DFT results

We ran r²SCAN on hexagonal TiPt6Si4 (P-6m2) and found that its mass density is 13.38 g/cc, its average nearest-neighbor distance ⟨dNN⟩ is 2.435 angstrom, its lattice constant a is 7.207 angstrom, its c-axis length is 3.673 angstrom and its average distance from the Ti site to its 12 nearest neighbors is 2.956 angstrom.